Computed values

Crystal & Case & Theory & Remark & Transition level above valence band of 4H-SiC (0/-1) [eV] & Transition level above valence band of 4H-SiC (0/-2) [eV] & Transition level above valence band of 4H-SiC (-1/-2) [eV] \\
\hline
one C atom replacing Si in the vicinity of the SiO₂/4H-SiC(11̄00) interface & 4H-SiC side of interface 2, 0.3 Å deep, C_3O_1 site & HISS & one site in one model; one charge is only metastable; the same calculation in HSE06 missed its lab check & 3.92 & 3.96 & 4.01 \\